Simulation summary

r2SCAN+rVV10 with HSE06 band edges run on C5H5AgClN3O3 in P21212, F at the O position (F_O), site 4c at 0.13 0.4 0.53 finished: number of unpaired electrons in the +1 charge state = 0.00, number of unpaired electrons in the 0 charge state = 1, number of unpaired electrons in the -1 charge state = 0.00
HSE06 run on (11-20) Mg2NbO6Sc surface in R3, O termination above 2 O, from the bulk band edges finished: electron affinity χ = 2.69 eV